{"formula": "amorphous indium-zinc oxide (1:2 In:Zn)", "case": "Zn atom (bonded to 5 O; to 4 O without the defect; 2.80 Å from the defect) at an O vacancy (charge +2; the missing O was bonded to 2 In and 2 Zn; nearest metals In at 2.4 Å, In at 2.4 Å, Zn at 2.5 Å, Zn at 2.5 Å and Zn at 2.8 Å)", "xc": "LAK on r²SCAN geometries", "remark": "such values missed their lab check; a learned potential made the glass; includes a lasting rearrangement of the glass", "⁶⁷Zn NQCC (C_Q) [MHz]": -19.6}
{"formula": "amorphous gallium-zinc oxide (1:5 Ga:Zn)", "case": "Zn atom (bonded to 3 O and 1 H; to 4 O without the defect; 1.64 Å from the defect) at an O vacancy holding two H (charge 0; as two H on metals; the missing O was bonded to 4 Zn; nearest metals Zn at 1.6 Å, Zn at 2.1 Å, Zn at 2.1 Å, Zn at 2.7 Å and Zn at 3.5 Å)", "xc": "r²SCAN", "remark": "such values missed their lab check; a learned potential made the glass; includes a lasting rearrangement of the glass", "⁶⁷Zn NQCC (C_Q) [MHz]": 15.8, "asymmetry parameter η of the electric field gradient tensor": 0.17}
{"formula": "amorphous In-Zn oxide (In:Zn = 1:3)", "case": "Zn atom (bonded to 4 O; 3.21 Å from the defect) at an O vacancy holding one H (charge -1; as H on metal; the missing O was bonded to 2 In and 1 Zn; nearest metals Zn at 1.9 Å, In at 2.1 Å, In at 2.2 Å, Zn at 2.6 Å and Zn at 2.9 Å)", "xc": "r²SCAN", "remark": "such values missed their lab check; a learned potential made the glass; it may ionize in a larger cell; metals trap two of the electrons, and in HSE06 such forms are almost never as stable as charge +1", "⁶⁷Zn NQCC (C_Q) [MHz]": -14.3, "asymmetry parameter η of the electric field gradient tensor": 0.47}
{"formula": "amorphous indium-zinc oxide (1:5 In:Zn)", "case": "Zn atom (bonded to 4 O at 1.93 to 2.03 Å), quenched structure 3, no defects", "xc": "LAK on r²SCAN geometries", "remark": "such values missed their lab check; a learned potential made the glass", "⁶⁷Zn NQCC (C_Q) [MHz]": 15.1}
{"formula": "amorphous gallium-zinc oxide (1:2 Ga:Zn)", "case": "Zn atom (bonded to 4 O; 3.61 Å from the defect) at an O vacancy (charge 0; the missing O was bonded to 1 Ga and 3 Zn; nearest metals Ga at 1.4 Å, Zn at 2.0 Å, Zn at 2.4 Å, Zn at 2.5 Å and Ga at 3.4 Å)", "xc": "r²SCAN", "remark": "such values missed their lab check; a learned potential made the glass; includes a lasting rearrangement of the glass", "⁶⁷Zn NQCC (C_Q) [MHz]": 4.9, "asymmetry parameter η of the electric field gradient tensor": 0.45}
{"formula": "amorphous indium gallium zinc oxide with an atomic ratio of In:Ga:Zn = 1:3:2", "case": "Zn atom (bonded to 4 O at 1.99 to 2.14 Å), quenched structure 8, no defects", "xc": "LAK on r²SCAN geometries", "remark": "such values missed their lab check; a learned potential made the glass", "⁶⁷Zn NQCC (C_Q) [MHz]": 14.8}
{"formula": "amorphous gallium-zinc oxide (1:1 Ga:Zn)", "case": "Zn atom (bonded to 4 O at 1.95 to 2.01 Å) (the higher in coupling of 2 such), quenched structure 4, no defects", "xc": "r²SCAN with semicore states", "remark": "such values missed their lab check; a learned potential made the glass", "⁶⁷Zn NQCC (C_Q) [MHz]": 20.8}
{"formula": "amorphous In-Zn oxide (In:Zn = 1:1)", "case": "Zn atom (bonded to 4 O; 4.00 Å from the defect) at an O vacancy (charge +2; the missing O was bonded to 2 In and 2 Zn; nearest metals In at 2.4 Å, In at 2.7 Å, Zn at 2.7 Å, Zn at 2.7 Å and Zn at 2.7 Å)", "xc": "HSE06 on r²SCAN geometries", "remark": "such values missed their lab check; a learned potential made the glass", "⁶⁷Zn NQCC (C_Q) [MHz]": 20.3}
{"formula": "amorphous indium gallium zinc oxide with an atomic ratio of In:Ga:Zn = 2:1:2", "case": "Zn atom (neighbours O at 1.92, 1.96 and 1.97 Å; H at 1.87 Å; nearest metal In at 2.96 Å; 1.87 Å from the defect) at an O vacancy holding one H (charge +1; as H on metal; the missing O was bonded to 2 In and 1 Zn; nearest metals In at 2.0 Å, Zn at 2.1 Å, In at 2.1 Å, Zn at 2.9 Å and Ga at 3.6 Å)", "xc": "r²SCAN", "remark": "such values missed their lab check; a learned potential made the glass", "⁶⁷Zn NQCC (C_Q) [MHz]": 27.3, "asymmetry parameter η of the electric field gradient tensor": 0.20}
{"formula": "amorphous indium gallium zinc oxide with an atomic ratio of In:Ga:Zn = 1:3:6", "case": "Zn atom (bonded to 3 O and 1 H; to 4 O without the defect; 2.03 Å from the defect) at an O vacancy holding one H (charge +1; as H on metal; the missing O was bonded to 1 Ga and 3 Zn; nearest metals Ga at 1.8 Å, Zn at 2.0 Å, Zn at 2.3 Å, Zn at 2.8 Å and Ga at 3.4 Å)", "xc": "LAK on r²SCAN geometries", "remark": "such values missed their lab check; a learned potential made the glass", "⁶⁷Zn NQCC (C_Q) [MHz]": 37.7}
{"formula": "amorphous indium gallium zinc oxide with an atomic ratio of In:Ga:Zn = 2:1:3", "case": "Zn atom (bonded to 4 O at 1.89 to 2.04 Å), quenched structure 3, no defects", "xc": "LAK on r²SCAN geometries", "remark": "such values missed their lab check; a learned potential made the glass", "⁶⁷Zn NQCC (C_Q) [MHz]": 21.1}
{"formula": "amorphous indium gallium zinc oxide with an atomic ratio of In:Ga:Zn = 1:4:1", "case": "Zn atom (bonded to 4 O; 3.55 Å from the defect) at an O vacancy (charge +2; the missing O was bonded to 1 In, 1 Ga and 1 Zn; nearest metals Ga at 2.0 Å, Zn at 2.3 Å, In at 2.8 Å, Ga at 3.1 Å and Zn at 3.1 Å)", "xc": "HSE06 on r²SCAN geometries", "remark": "such values missed their lab check; a learned potential made the glass; includes a lasting rearrangement of the glass; the sign means little, as η is near 1", "⁶⁷Zn NQCC (C_Q) [MHz]": -20.9}
{"formula": "amorphous indium gallium zinc oxide with an atomic ratio of In:Ga:Zn = 1:1:4", "case": "Zn atom (bonded to 4 O; 3.17 Å from the defect) at an O vacancy with one H 2.9 Å away (charge -1; as H on metal; the missing O was bonded to 4 Zn; the metals nearest to the vacant site are Zn at 1.1 Å, Zn at 1.6 Å, Zn at 2.2 Å, Zn at 3.2 Å and Zn at 3.3 Å)", "xc": "LAK on r²SCAN geometries", "remark": "such values missed their lab check; a learned potential made the glass; metals trap two of the electrons, and in HSE06 such forms are almost never as stable as charge +1; includes a lasting rearrangement of the glass", "⁶⁷Zn NQCC (C_Q) [MHz]": 36.2}
{"formula": "amorphous indium-zinc oxide (2:1 In:Zn)", "case": "Zn atom (neighbours O at 1.97, 2.00 and 2.03 Å; H at 1.62 Å; nearest metal Zn at 2.70 Å; 1.62 Å from the defect) at an O vacancy holding one H (charge -1; as H on metal; the missing O was bonded to 2 In and 2 Zn; nearest metals Zn at 2.1 Å, Zn at 2.2 Å, In at 2.5 Å, In at 2.5 Å and In at 3.2 Å)", "xc": "HSE06 on r²SCAN geometries", "remark": "such values missed their lab check; a learned potential made the glass; the structure isn't a minimum in HSE06; it may ionize in a larger cell; metals trap two of the electrons, and in HSE06 such forms are almost never as stable as charge +1; includes a lasting rearrangement of the glass", "⁶⁷Zn NQCC (C_Q) [MHz]": -19.4, "asymmetry parameter η of the electric field gradient tensor": 0.58}
{"formula": "amorphous In-Ga-Zn oxide (In:Ga:Zn = 3:2:1)", "case": "Zn atom (bonded to 4 O; 3.53 Å from the defect) at an O vacancy (charge 0; the missing O was bonded to 3 In; nearest metals In at 1.7 Å, In at 2.0 Å, In at 2.3 Å, Ga at 3.0 Å and Ga at 3.5 Å)", "xc": "LAK on r²SCAN geometries", "remark": "such values missed their lab check; a learned potential made the glass; the sign means little, as η is near 1", "⁶⁷Zn NQCC (C_Q) [MHz]": -7.4}
{"formula": "amorphous indium gallium zinc oxide with an atomic ratio of In:Ga:Zn = 3:1:1", "case": "Zn atom (neighbours O at 2.04, 2.05, 2.05 and 2.27 Å; H at 1.92 Å; nearest metal In at 3.13 Å; 1.92 Å from the defect) at interstitial H (charge -1; as H on metal; nearest metals Zn at 1.9 Å, In at 1.9 Å, In at 2.1 Å, In at 3.1 Å and In at 3.2 Å)", "xc": "r²SCAN", "remark": "such values missed their lab check; a learned potential made the glass; usually not the lowest form at this charge; includes a lasting rearrangement of the glass", "⁶⁷Zn NQCC (C_Q) [MHz]": 19.9, "asymmetry parameter η of the electric field gradient tensor": 0.64}
{"formula": "melt-quenched amorphous InGaZnO4 (quench rate 3 K/ps)", "case": "Zn atom (bonded to 4 O; 3.24 Å from the defect) at an O vacancy holding one H (charge -1; as H on metal; the missing O was bonded to 3 Ga; nearest metals Ga at 1.7 Å, Ga at 2.0 Å, Ga at 2.2 Å, Ga at 3.0 Å and Zn at 3.3 Å)", "xc": "r²SCAN", "remark": "such values missed their lab check; a learned potential made the glass; metals trap two of the electrons, and in HSE06 such forms are almost never as stable as charge +1", "⁶⁷Zn NQCC (C_Q) [MHz]": 14.9, "asymmetry parameter η of the electric field gradient tensor": 0.62}
{"formula": "amorphous indium gallium zinc oxide with an atomic ratio of In:Ga:Zn = 1:2:1", "case": "Zn atom (bonded to 4 O; 3.11 Å from the defect) at interstitial H (charge -1; as a hydroxyl; nearest metals Ga at 2.5 Å, In at 2.7 Å, In at 3.0 Å, Ga at 3.1 Å and Zn at 3.1 Å)", "xc": "LAK on r²SCAN geometries", "remark": "such values missed their lab check; a learned potential made the glass; it may ionize in a larger cell; metals trap two of the electrons, and in HSE06 such forms are almost never as stable as charge +1", "⁶⁷Zn NQCC (C_Q) [MHz]": -22.3}
{"formula": "amorphous indium gallium zinc oxide with an atomic ratio of In:Ga:Zn = 1:1:2", "case": "Zn atom (bonded to 4 O; 2.76 Å from the defect) at an O vacancy (charge +2; the missing O was bonded to 2 In and 2 Zn; nearest metals Zn at 2.3 Å, In at 2.3 Å, In at 2.3 Å, Zn at 2.8 Å and Zn at 3.2 Å)", "xc": "LAK on r²SCAN geometries", "remark": "such values missed their lab check; a learned potential made the glass", "⁶⁷Zn NQCC (C_Q) [MHz]": 35.0}
{"formula": "amorphous indium gallium zinc oxide with an atomic ratio of In:Ga:Zn = 2:3:1", "case": "Zn atom (bonded to 4 O; 2.28 Å from the defect) at interstitial H (charge -1; as a hydroxyl; nearest metals Zn at 2.3 Å, Zn at 2.4 Å, Ga at 2.5 Å, Ga at 2.6 Å and Zn at 2.7 Å)", "xc": "r²SCAN", "remark": "such values missed their lab check; a learned potential made the glass; metals trap two of the electrons, and in HSE06 such forms are almost never as stable as charge +1", "⁶⁷Zn NQCC (C_Q) [MHz]": -14.6, "asymmetry parameter η of the electric field gradient tensor": 0.26}
{"formula": "amorphous In-Ga-Zn oxide (In:Ga:Zn = 10:1:1)", "case": "Zn atom (bonded to 4 O; 3.68 Å from the defect) at an O vacancy holding one H (charge +1; as H on metal; the missing O was bonded to 4 In; nearest metals In at 2.1 Å, In at 2.1 Å, In at 2.5 Å, In at 2.9 Å and Zn at 3.7 Å)", "xc": "LAK on r²SCAN geometries", "remark": "such values missed their lab check; a learned potential made the glass", "⁶⁷Zn NQCC (C_Q) [MHz]": -16.5}
{"formula": "amorphous gallium-zinc oxide (2:1 Ga:Zn)", "case": "Zn atom (bonded to 4 O and 1 H; to 4 O without the defect; 1.93 Å from the defect) at an O vacancy holding two H (charge 0; as two H on metals; the missing O was bonded to 2 Ga and 2 Zn; nearest metals Ga at 2.2 Å, Ga at 2.4 Å, Zn at 2.5 Å, Zn at 2.6 Å and Ga at 3.6 Å)", "xc": "LAK on r²SCAN geometries", "remark": "such values missed their lab check; a learned potential made the glass", "⁶⁷Zn NQCC (C_Q) [MHz]": -16.2}
{"formula": "amorphous In-Ga-Zn oxide (In:Ga:Zn = 5:1:6)", "case": "Zn atom (bonded to 4 O; 3.24 Å from the defect) at an O vacancy (charge +2; the missing O was bonded to 2 In and 2 Zn; nearest metals Zn at 2.1 Å, In at 2.2 Å, In at 2.3 Å, Zn at 2.4 Å and Zn at 3.2 Å)", "xc": "LAK on r²SCAN geometries", "remark": "such values missed their lab check; a learned potential made the glass", "⁶⁷Zn NQCC (C_Q) [MHz]": 18.7}
{"formula": "amorphous indium-zinc oxide (5:1 In:Zn)", "case": "Zn atom (bonded to 4 O; 2.52 Å from the defect) at interstitial H (charge -1; as a hydroxyl; nearest metals Zn at 2.5 Å, In at 2.6 Å, In at 2.9 Å, In at 2.9 Å and In at 3.0 Å)", "xc": "r²SCAN", "remark": "such values missed their lab check; a learned potential made the glass; it may ionize in a larger cell; metals trap two of the electrons, and in HSE06 such forms are almost never as stable as charge +1", "⁶⁷Zn NQCC (C_Q) [MHz]": 42.0, "asymmetry parameter η of the electric field gradient tensor": 0.62}